Computed values

When wurtzite AlN is calculated with PBEsol, the computed band gap Eg is 4.11 eV. In experiments on AlN (P63mc), the band gap is 6.2 eV (2H, 300 K).

When Mo_{Nb} in NbCoPb (space group F-43m) (1 in 8) is calculated with PBEsol, the a-axis lattice constant is 5.969 Å, the mean distance between the dopant and its 4 nearest neighbours is 2.558 Å and the relative change in volume per atom is -0.420 %.

When chalcostibite CuSbS2 is calculated with HSE06, the computed minimum direct energy gap is 1.710 eV. When it is measured, the smallest direct gap is 1.6 eV (300 K, optical absorption).

When ordered ScZnAl0.5In0.5O4 (space group Cm) is calculated with revPBE (remark: doubtful: it includes the strain energy of another functional's geometry), the E_f is -2.17 eV atom⁻¹.